Simulation summary

Task: estimate the HLE17 result for orthorhombic CsAg2Bi (Pmmn) (same cell size and shape as CsNa2Bi).
Answer: density of states within about 0.4 eV of the Fermi energy 0.148 states/eV per atom

Task: estimate the r2SCAN meta-GGA result for triclinic ScBi2SbS6 (P1).
Answer: static dielectric constant ε0 30.4

Task: estimate the r2SCAN meta-GGA result for tetragonal Na2Ba2BiSb (P-4m2).
Answer: conduction-band effective mass 0.20 m_e

Task: estimate the DFT (PBEsol) result for rhombohedral Ga3Al2PSb4 (R3m) (remark: without LO-TO splitting).
Answer: highest phonon wavenumber at q = 0 (without LO–TO splitting) 340 cm⁻¹

Q: What does r2SCAN meta-GGA give for orthorhombic KGaS3 (Cmc2_1)?
A: The atomic volume is 26.5 Å³ per atom.

Task: estimate the EAM (force field) result for tetragonal WPd2Ag (P4/mmm) (under biaxial strain of -0.75% in the (001) plane).
Answer: atomic volume 16.3 Å³ per atom

Q: What does DFT (PBEsol) give for PbSWO6 (P3)?
A: The calculated density is 6.569 g cm⁻³, the nearest-neighbor distance averaged over all atoms is 1.740 Å, the unit-cell edge length a is 5.367 Å, the cell parameter along the c axis is 5.261 Å and the average of the 9 shortest interatomic distances from the Pb site is 2.758 Å.

Q: What does DFT (PBEsol) give for brownmillerite Sr2In2O5 (-1% uniaxial deformation along [001]) (remark: doubtful)?
A: The static dielectric constant ε0 is 13.8.

Task: estimate the HSE06 hybrid DFT result for Pd2P (Fm-3m).
Answer: density of states within about 0.2 eV of the Fermi energy 0.518 states/eV per atom and mean carrier speed at the Fermi energy 7.578 10⁵ m/s

Q: What does DFT-LDA give for tetragonal Y4Si2N (I4/mmm)?
A: The density of states within about 0.2 eV of the Fermi energy is 0.759 states/eV per atom.

Task: estimate the r2SCAN meta-GGA result for trigonal Mg2Pd3Sb (P-3m1) (under biaxial strain of +1.2% in the (0001) plane).
Answer: atomic volume 16.8 Å³ per atom

Q: What does DFT (PBEsol) give for tetragonal Mg2CdZnO4 (P4mm)?
A: The calculated lowest direct band-gap energy E_dir is 2.135 eV.

Task: estimate the r2SCAN meta-GGA result for cubic Sr2AuAs (Fm-3m).
Answer: unit-cell edge length a 7.616 Å, calculated density 6.724 g cm⁻³, nearest-neighbor distance averaged over all atoms 3.298 Å and shortest Au nearest-neighbor distance 3.298 Å

Task: estimate the DFT-LDA result for HfMo5Ge2 (P-4m2).
Answer: atomic volume 15.0 Å³ per atom

Task: estimate the LAK result for tetragonal RuCo2Al3 (P4/mmm).
Answer: formation energy per atom -0.53 eV/atom

Task: estimate the DFT (PBEsol) result for tetragonal Mg2AgAu4 (I4/mmm).
Answer: single-crystal elastic constant C33 131.9 GPa, single-crystal elastic constant C44 43.11 GPa, ν_VRH 0.359, polycrystalline longitudinal sound velocity 3.559 km s⁻¹, vt (polycrystal) 1.668 km s⁻¹ and ΘD (elastic) 211.9 K

Q: What does G0W0+BSE give for Ca2CdO3 (P-3m1) (on the lattice of Ca2MgO3)?
A: The ground-state direct-exciton binding energy is 0.663 eV and the BSE refractive index at 589 nm is 2.064.

Task: estimate the r2SCAN meta-GGA result for monoclinic In3Al2SbSe6 (C2/m).
Answer: average of the 6 shortest interatomic distances from the Se site 2.979 Å

Q: What does AM05 give for half-Heusler TiPtGe (F-43m) (-0.8% biaxial strain in the (001) plane)?
A: The atomic volume is 17.2 Å³ per atom.

Q: What does EV93 give for monoclinic K2HgPbO4 (P2/m)?
A: The conduction-band effective mass is 0.39 m_e.

Q: What does B1WC give for chalcopyrite BeSiN2 (I-42d)?
A: The calculated Eg is 4.76 eV.

Q: What does DFT-LDA give for rhombohedral CaCuF6 (R-3) (remark: doubtful: the average over energy may be far from the value at the Fermi level itself, and can even change the other way)?
A: The density of states within about 0.2 eV of the Fermi energy is 0.653 states/eV per atom.

Task: estimate the DFT (PBEsol) result for La2NiGa (R3m).
Answer: density of states within about 0.2 eV of the Fermi energy 0.919 states/eV per atom, mean carrier speed at the Fermi energy 3.005 10⁵ m/s, G_VRH 25.70 GPa, VRH-averaged elastic modulus E 61.80 GPa, single-crystal elastic constant C11 99.43 GPa and single-crystal elastic constant C12 37.15 GPa

Q: What does AM05 give for tetragonal ZnGa2Se4 (P-42m)?
A: The atomic volume is 23.8 Å³ per atom.